Within r²SCAN+U, triclinic Nb8MnCo7La8Ca8O48 (P1) is found to have a shear modulus of 67 GPa and a Young's modulus of 176 GPa. monoclinic Al2Zn3Se6 (C2) was studied in r²SCAN+rVV10, where its shear modulus equals 29 GPa and its Young's modulus equals 73 GPa. Within DFT (PBEsol), monoclinic Sc5S7 (C2/m) is found to have a shear modulus of 48 GPa and a Young's modulus of 123 GPa. tetragonal Hg2CuBS4 (I-42m) was studied in r²SCAN+rVV10, where its shear modulus equals 18 GPa and its Young's modulus equals 50 GPa.